Computed values

compound  space group  case  method  result
Y<sub>6</sub>BiTe<sub>5</sub>  C2/m  -  r2SCAN+rVV10  imaginary dielectric function ε<sub>2</sub> (interband only) at 0.5 eV 10; imaginary dielectric function ε<sub>2</sub> (interband only) at 0.75 eV 3.3; imaginary dielectric function ε<sub>2</sub> (interband only) at 1 eV 2.2; imaginary dielectric function ε<sub>2</sub> (interband only) at 1.25 eV 1.9; imaginary dielectric function ε<sub>2</sub> (interband only) at 1.5 eV 1.9; imaginary dielectric function ε<sub>2</sub> (interband only) at 2 eV 2.5
SrAu2Zn5  Immm  -  r2SCAN meta-GGA  ε<sub>1</sub> at 633 nm -19; optical dielectric constant (imaginary part, 633 nm) 20
NaGaGeTe3  Cmcm  -  r2SCAN+rVV10  CIE L* 73; redness (a*) -2; CIE b* 2; colour coordinate C* (CIELAB) 3
Ba5CmO6  C2/m  -  r2SCAN meta-GGA  average net Bader charge per Ba atom 1.36 e; ⟨q<sub>Bader</sub>⟩(Cm) 1.97 e; average net Bader charge per O atom -1.47 e
Mn<sub>4</sub>OF<sub>6</sub>  P6<sub>3</sub>mc  -  r2SCAN+U  V<sub>zz</sub> at the O nucleus 0.31 ×10²¹ V/m²; electric field gradient asymmetry η at the oxygen nucleus 0.22; magnitude of the O quadrupole coupling constant 0.193 MHz; highest ν<sub>NQR</sub>(O) 0.057 MHz
ordered Sr<sub>0.5</sub>Ca<sub>0.5</sub>Au<sub>3</sub>  Pm-3  -  r2SCAN meta-GGA  imaginary dielectric function ε<sub>2</sub> (interband only) at 0.5 eV 24; imaginary dielectric function ε<sub>2</sub> (interband only) at 0.75 eV 32; imaginary dielectric function ε<sub>2</sub> (interband only) at 1 eV 15; imaginary dielectric function ε<sub>2</sub> (interband only) at 1.25 eV 11; imaginary dielectric function ε<sub>2</sub> (interband only) at 1.5 eV 12; imaginary dielectric function ε<sub>2</sub> (interband only) at 2 eV 9.8
Sc6Mg2ON  Fm-3m  -  r2SCAN meta-GGA  imaginary dielectric function ε<sub>2</sub> (interband only) at 0.5 eV 24; imaginary dielectric function ε<sub>2</sub> (interband only) at 0.75 eV 23; imaginary dielectric function ε<sub>2</sub> (interband only) at 1 eV 19; imaginary dielectric function ε<sub>2</sub> (interband only) at 1.25 eV 22; imaginary dielectric function ε<sub>2</sub> (interband only) at 1.5 eV 20; imaginary dielectric function ε<sub>2</sub> (interband only) at 2 eV 18
Na<sub>3</sub>TlCl<sub>4</sub>  Pmmm  -  r2SCAN + SOC  spin splitting of the valence band 0.00 meV; k-linear spin-splitting coefficient of the valence band 0.00 eV Å; conduction band spin-splitting energy 0.00 meV; spin-splitting parameter α of the conduction band 0.00 eV Å
YNiRu2C  P4/mmm  -  r2SCAN meta-GGA  C11 388 GPa; C12 146 GPa; C13 129 GPa; C33 307 GPa; C44 85.8 GPa; C66 107 GPa
BaMg2PtZn  I4mm  -  r2SCAN meta-GGA  modulus of rigidity 18.9 GPa; Young modulus 50.0 GPa; Poisson coefficient 0.32; density 6.11 g cm⁻³; bulk modulus −V(∂P/∂V) 45.8 GPa; A^U 0.12
Sc<sub>3</sub>Zr<sub>3</sub>PdTe<sub>2</sub>  P-62m  -  r2SCAN meta-GGA  bandwidth of hyperbolic dispersion 0.05 eV; average interband contribution to Im(ε) in the 800–2500 nm range 29
Ca2In17  R-3m  -  r2SCAN meta-GGA  density 6.57 g cm⁻³
BaPd<sub>2</sub>GeSb  P4/nmm  Sb-121 Moessbauer spectrometry  r2SCAN meta-GGA  Sb Mössbauer isomer shift with respect to InSb 0.84 mm/s; signed quadrupole coupling constant (QCC) of Sb -3.80 mm/s; V<sub>zz</sub> at the Sb nucleus 8.67 ×10²¹ V/m²; electric field gradient asymmetry η at the antimony nucleus 0.00
GdRhSi  Pnma  -  r2SCAN meta-GGA  C44 83.0 GPa; C55 59.8 GPa; C66 78.0 GPa
C<sub>12</sub>H<sub>28</sub>B<sub>10</sub>Si<sub>2</sub>  C2/m  -  r2SCAN + SOC  r2SCAN E<sub>g</sub> w/ SOC 4.57 eV
Sr<sub>2</sub>MgAu<sub>3</sub>Ga<sub>4</sub>  P-4m2  -  r2SCAN meta-GGA  unscreened free-carrier plasma energy ħω_p 5.29 eV; smallest principal Drude plasma energy ħω_p 4.36 eV; lowest bulk plasmon energy 12.45 eV; LSPR quality factor −ε′/ε″ (λ = 633 nm) 0.51; total solar absorptance of an opaque surface 33 %; fraction of daylight transmitted by a 10-nm-thick film 32 %
CoRhIr<sub>6</sub>  P4/mmm  -  r2SCAN meta-GGA  magnetic moment 0.0 μB per atom
Rh<sub>2</sub>AgSn<sub>4</sub>  R-3m  -  r2SCAN meta-GGA  bandwidth of hyperbolic dispersion 0.00 eV; average interband contribution to Im(ε) in the 800–2500 nm range 31
Ni<sub>6</sub>SnAs  P4/mmm  -  r2SCAN meta-GGA  bandgap calculated with spin–orbit coupling (SOC) 0.00 eV
SrZnSn(PO<sub>4</sub>)<sub>2</sub>  P-1  -  r2SCAN meta-GGA  effective mass of holes in the a direction 1.3 mₑ; hole effective mass at 7° from the b axis 44 mₑ
SrPr<sub>2</sub>Al<sub>2</sub>O<sub>7</sub>  I4/mmm  -  r2SCAN meta-GGA  E(VB) − E(VB−1) 0.00 eV
Ba2CaB6O12  R-3  -  r2SCAN meta-GGA  hydrostatic pressure coefficient of the energy gap 103 meV/GPa; calculated volumetric deformation potential of the energy gap -4.90 eV; calculated hydrostatic deformation potential of the lowest direct gap (dE/d ln V) -5.65 eV; bulk modulus −V(∂P/∂V) 47.7 GPa
TaCrAl  Imma  -  r2SCAN + SOC  orbital moment μ<sub>L</sub> of Cr for spins parallel to the c axis -0.054 μ_B; Cr orbital moment for magnetization along the a axis -0.049 μ_B
SrMg<sub>30</sub>ZnO<sub>32</sub>  P4/mmm  -  r2SCAN meta-GGA  magnitude of the Zn quadrupole coupling constant 28.6 MHz; highest ν<sub>NQR</sub>(Zn) 8.57 MHz